DFT results

| Crystal | Space group | System | Theory | Remark | Result |
|---|---|---|---|---|---|
| Fe4Ge3As | Pm | - | r2SCAN | - | B0 122 GPa |
| TmCoGe2 | Cmcm | - | r2SCAN | 4f moments left out | magnetic moment per atom 0.00 μB/atom |
| AlSiO3 | P-31m | - | r2SCAN | - | κph,a (300 K, r2SCAN BTE) 68.60 W m⁻¹ K⁻¹; b-axis lattice thermal conductivity at room temperature from the Boltzmann transport equation with r2SCAN 68.60 W m⁻¹ K⁻¹; c-axis phonon thermal conductivity κph at room temperature (Boltzmann transport equation, r²SCAN meta-GGA) 45.59 W m⁻¹ K⁻¹; mean free path above which phonons carry half of the heat at room temperature (Boltzmann transport, r²SCAN) 139.8 nm; r2SCAN-BTE orientationally averaged lattice thermal conductivity at room temperature in the isotopically pure limit 61.28 W m⁻¹ K⁻¹; proportion of heat-carrying phonon scattering due to four-phonon interactions in an r2SCAN BTE calculation at room temperature 1.9 % |
| Mg2CdN2 | I4/mmm | - | r2SCAN | - | mean atomic volume 12.9 Å3/atom |
| perovskite lanthanum indium oxide | - | element: O | r2SCAN, harmonic | - | RMS displacement of O along one axis at 298 K (r2SCAN) 0.091 angstrom |
| NaCl-type terbium monosulfide | - | - | r2SCAN, with independent particles | - | 365 nm k value of the film 0.48; film RI at 365 nm 1.16 |
| ScTa3N4 | Pm-3m | - | r2SCAN | - | E_f -1.33 eV per atom |
| Sc4ZnAl3 | R-3m | - | r2SCAN | - | mean atomic volume 19.0 Å3/atom |